Calculated properties

Formula & Space group & Theory & Remark & Result \\
\hline
WIr2Al & P4/mmm & HSE06 & - & elastic constant C33 493.7 GPa; elastic constant C44 212.8 GPa; Poisson's ratio (Hill average) 0.244; longitudinal speed of sound in a polycrystal 5.688 km/s; transverse speed of sound in a polycrystal 3.310 km/s; elastic Debye temperature 453.8 K \\
Mg6IrZn & I4/mmm & HSE12s & - & elastic constant C33 60.22 GPa; elastic constant C44 62.39 GPa; Poisson's ratio (Hill average) 0.264 \\
HfZr3Au2 & P4mm & PBEsol & - & elastic constant C33 167.1 GPa; elastic constant C44 73.61 GPa; Poisson's ratio (Hill average) 0.336; longitudinal speed of sound in a polycrystal 4.186 km/s; transverse speed of sound in a polycrystal 2.079 km/s; elastic Debye temperature 254.4 K \\
Sc2CoAl3 & P63/mmc & PBEsol & - & elastic constant C33 231.7 GPa; elastic constant C44 89.87 GPa; Poisson's ratio (Hill average) 0.206; longitudinal speed of sound in a polycrystal 7.482 km/s; transverse speed of sound in a polycrystal 4.553 km/s; elastic Debye temperature 591.5 K \\
NiPtO3 & R-3 & PBEsol & not the ground state & elastic constant C33 246.9 GPa; elastic constant C44 84.63 GPa; largest spin moment on one atom 1.470 μB; Poisson's ratio (Hill average) 0.343; longitudinal speed of sound in a polycrystal 5.639 km/s; transverse speed of sound in a polycrystal 2.755 km/s \\
Hf6PtP2 & P-62m & PBEsol & - & elastic constant C33 224.3 GPa; elastic constant C44 104.0 GPa; Poisson's ratio (Hill average) 0.282; longitudinal speed of sound in a polycrystal 4.471 km/s; transverse speed of sound in a polycrystal 2.461 km/s; elastic Debye temperature 309.8 K \\
Ca2Cu3Zn & P63/mmc & PBEsol & - & elastic constant C33 122.6 GPa; elastic constant C44 28.75 GPa; Poisson's ratio (Hill average) 0.294; longitudinal speed of sound in a polycrystal 4.540 km/s; transverse speed of sound in a polycrystal 2.454 km/s; elastic Debye temperature 315.9 K \\
Ta3Ru4Al & P4/mmm & PBEsol & - & elastic constant C33 352.3 GPa; elastic constant C44 96.91 GPa; Poisson's ratio (Hill average) 0.326; longitudinal speed of sound in a polycrystal 5.376 km/s; transverse speed of sound in a polycrystal 2.732 km/s; elastic Debye temperature 370.0 K \\
Hf4C2AsS & P-6m2 & PBEsol & - & elastic constant C33 336.8 GPa; elastic constant C44 162.8 GPa; Poisson's ratio (Hill average) 0.228; longitudinal speed of sound in a polycrystal 5.458 km/s; transverse speed of sound in a polycrystal 3.241 km/s; elastic Debye temperature 433.6 K \\
CuAg3Al3 & R3 & PBEsol & - & elastic constant C33 193.2 GPa; elastic constant C44 28.30 GPa; highest zone-centre vibration of the computed cell 290.8 cm⁻¹; energy of mixing from Ag4Al3 and Cu4Al3 in the R3 structure 16.69 meV/atom; Poisson's ratio (Hill average) 0.365; longitudinal speed of sound in a polycrystal 4.615 km/s \\
Ag2AlBO4 & I-4 & PBEsol & - & elastic constant C33 184.2 GPa; elastic constant C44 41.84 GPa; Poisson's ratio (Hill average) 0.386; longitudinal speed of sound in a polycrystal 5.876 km/s; transverse speed of sound in a polycrystal 2.537 km/s; elastic Debye temperature 386.6 K \\
CrIr4 & I4/m & PBEsol & - & elastic constant C33 574.2 GPa; elastic constant C44 277.2 GPa; Poisson's ratio (Hill average) 0.247; longitudinal speed of sound in a polycrystal 5.746 km/s; transverse speed of sound in a polycrystal 3.329 km/s; elastic Debye temperature 461.9 K \\
AuCoS2 & R-3m & PBEsol & - & elastic constant C33 344.8 GPa; elastic constant C44 27.91 GPa; Poisson's ratio (Hill average) 0.328; longitudinal speed of sound in a polycrystal 4.735 km/s; transverse speed of sound in a polycrystal 2.396 km/s; elastic Debye temperature 314.7 K \\
Sr2CaAu2 & P4/mbm & PBEsol & - & elastic constant C33 51.48 GPa; elastic constant C44 22.49 GPa; Poisson's ratio (Hill average) 0.315; longitudinal speed of sound in a polycrystal 3.001 km/s; transverse speed of sound in a polycrystal 1.559 km/s; elastic Debye temperature 168.3 K \\
LaZn2As2 & P-3m1 & PBEsol & - & elastic constant C33 116.2 GPa; elastic constant C44 35.35 GPa; Poisson's ratio (Hill average) 0.322; longitudinal speed of sound in a polycrystal 4.244 km/s; transverse speed of sound in a polycrystal 2.175 km/s; elastic Debye temperature 261.4 K \\
NiCu2Al & P4/mmm & HSE03 & - & elastic constant C33 199.8 GPa; elastic constant C44 82.33 GPa; Poisson's ratio (Hill average) 0.330 \\
Ca4Cu & P-421c & HSE06 & - & elastic constant C33 35.70 GPa; elastic constant C44 2.03 GPa; Poisson's ratio (Hill average) 0.361 \\
HfZrGa2 & I41md & r2SCAN & - & elastic constant C33 287.2 GPa; elastic constant C44 70.89 GPa; Poisson's ratio (Hill average) 0.227; longitudinal speed of sound in a polycrystal 5.174 km/s; transverse speed of sound in a polycrystal 3.076 km/s; elastic Debye temperature 381.3 K \\
La3RhPt2Sn3 & P-62m & PBEsol & - & elastic constant C33 172.3 GPa; elastic constant C44 56.50 GPa; Poisson's ratio (Hill average) 0.297; longitudinal speed of sound in a polycrystal 4.116 km/s; transverse speed of sound in a polycrystal 2.211 km/s; elastic Debye temperature 259.0 K \\
MoNi2Si3 & R3m & PBEsol & - & elastic constant C33 284.3 GPa; elastic constant C44 90.56 GPa; Poisson's ratio (Hill average) 0.318; longitudinal speed of sound in a polycrystal 6.834 km/s; transverse speed of sound in a polycrystal 3.530 km/s; elastic Debye temperature 493.9 K \\
CaLa2O2 & I4/mmm & LDA & - & elastic constant C33 32.57 GPa; elastic constant C44 10.20 GPa; Poisson's ratio (Hill average) 0.264; longitudinal speed of sound in a polycrystal 3.730 km/s; transverse speed of sound in a polycrystal 2.112 km/s; elastic Debye temperature 227.2 K \\
BaPt4Si4 & I4/m & PBEsol & - & elastic constant C33 304.8 GPa; elastic constant C44 38.45 GPa; Poisson's ratio (Hill average) 0.336; longitudinal speed of sound in a polycrystal 4.430 km/s; transverse speed of sound in a polycrystal 2.204 km/s; elastic Debye temperature 279.9 K \\
Nb2FeNiSn2 & I-42d & PBEsol & - & elastic constant C33 304.8 GPa; elastic constant C44 69.28 GPa; highest zone-centre vibration of the computed cell 289.9 cm⁻¹; Poisson's ratio (Hill average) 0.293; longitudinal speed of sound in a polycrystal 5.634 km/s; transverse speed of sound in a polycrystal 3.047 km/s \\
Ba5CaMg4 & P4/mmm & PBEsol & - & elastic constant C33 21.92 GPa; elastic constant C44 17.24 GPa; Poisson's ratio (Hill average) 0.224; longitudinal speed of sound in a polycrystal 3.059 km/s; transverse speed of sound in a polycrystal 1.824 km/s; elastic Debye temperature 173.8 K \\
MoNi4 & I4/m & HSE06 & - & elastic constant C33 320.8 GPa; elastic constant C44 133.7 GPa; Poisson's ratio (Hill average) 0.331; longitudinal speed of sound in a polycrystal 6.151 km/s; transverse speed of sound in a polycrystal 3.095 km/s; elastic Debye temperature 461.2 K \\
Ba5O4 & I4/m & PBEsol & - & elastic constant C33 93.56 GPa; elastic constant C44 29.00 GPa; Poisson's ratio (Hill average) 0.258; longitudinal speed of sound in a polycrystal 3.872 km/s; transverse speed of sound in a polycrystal 2.212 km/s; elastic Debye temperature 255.8 K \\
MgSc3Pd2 & P4/mmm & PBEsol & - & elastic constant C33 84.03 GPa; elastic constant C44 45.21 GPa; Poisson's ratio (Hill average) 0.298; longitudinal speed of sound in a polycrystal 4.900 km/s; transverse speed of sound in a polycrystal 2.630 km/s; elastic Debye temperature 327.8 K \\
SrIn2SnO6 & R-3 & PBEsol & - & elastic constant C33 117.0 GPa; elastic constant C44 30.50 GPa; Poisson's ratio (Hill average) 0.278; longitudinal speed of sound in a polycrystal 5.256 km/s; transverse speed of sound in a polycrystal 2.914 km/s; elastic Debye temperature 387.8 K \\
In6AlAs6Sb & R3m & PBEsol & - & elastic constant C33 103.9 GPa; elastic constant C44 23.41 GPa; Poisson's ratio (Hill average) 0.296; Vickers hardness (empirical estimate) 3.926 GPa \\
LaSc2In3 & P4/mmm & PBEsol & - & elastic constant C33 90.73 GPa; elastic constant C44 56.35 GPa; Poisson's ratio (Hill average) 0.316 \\
RuGeSi & P4/nmm & BLYP & - & elastic constant C33 248.5 GPa; elastic constant C44 50.68 GPa; Poisson's ratio (Hill average) 0.265; longitudinal speed of sound in a polycrystal 5.391 km/s; transverse speed of sound in a polycrystal 3.046 km/s; elastic Debye temperature 394.3 K \\
MgCdSe2 & I-42d & PBEsol & - & elastic constant C33 61.81 GPa; elastic constant C44 21.93 GPa; Poisson's ratio (Hill average) 0.362; longitudinal speed of sound in a polycrystal 3.923 km/s; transverse speed of sound in a polycrystal 1.826 km/s; elastic Debye temperature 203.8 K \\